Computed values

YIn2Sc3Pd6 in Immm by DFT (PBEsol) -> V/N 17.7 A^3/atom
LaY2Cu in P4/mmm, (110) surface, 7.4 Å film by DFT (PBEsol) -> surface energy γ 1.01 J m-2